Simulation summary

When monoclinic O11 Pr2 Te4 in C2/c is calculated with DFT (r2SCAN), the elastic constant C46 is -8.9 GPa.

When orthorhombic Bi4 Sr1 Ti3 in Fmmm is calculated with r2SCAN+rVV10, the bandwidth of hyperbolic dispersion is 0.03 eV and the average interband contribution to Im(ε) in the 800–2500 nm range is 24.

When orthorhombic Al5 Ca1 Mg7 in Imm2 is calculated with DFT (r2SCAN), the mean atoms-in-molecules (AIM) charge on Ca is 1.31 e, the mean atoms-in-molecules (AIM) charge on Mg is 1.24 e and the mean atoms-in-molecules (AIM) charge on Al is -1.87 e.

We ran DFT (r2SCAN) on monoclinic Bi1 Cu1 Li4 O6 in C2 and found that its magnitude of the spin contribution to the copper magnetic moment in the presence of SOC is 1.00 μ_B and its magnitude of the spin contribution to the oxygen magnetic moment in the presence of SOC is 0.15 μ_B.

We ran r2SCAN+rVV10 shifted to the HSE06 gap on C10H22Cl6Ga2Se2 in P-1 and found that its photon energy hν at the 1 per micron onset of direct absorption is 5.59 eV, its computed absorption edge offset above Eg is 0.02 eV, its photon energy hν at the 10 per micron onset of direct absorption is 5.82 eV, its 589 nm absorption coefficient due to k-conserving transitions is 0.00 per μm and its ideal solar cell efficiency for a 0.5 μm thick absorber with direct absorption only is 0.0 %.

We ran DFT (r2SCAN) on Co4Ni15Ir in P4/mmm and found that its cell volume per atom is 10.8 Å^3/atom.

We ran DFT (r2SCAN) on tetragonal Al1 Pd2 Sb1 Zr2 in I-42d and found that its me* (DOS) is 1.0 m_0, its electron effective density of states (Nc) at room temperature is 2.6e+19 cm⁻³, its energy of the next conduction band above the lowest one is 0.00 eV, its hole mass is 1.5 m_0, its mh* (DOS) is 7.2 m_0 and its effective density of states in the valence band at room temperature is 4.8e+20 cm⁻³.

When tetragonal Fe4 Mn1 Ti3 in P4/mmm is calculated with DFT (r2SCAN), the magnetic moment on the manganese atom is 3.34 μ_B.